HSE06 predicts that Ga₃Al₅O₁₂ (gallium aluminum oxide) [C2/m] has a calculated energy gap of 4.62 eV.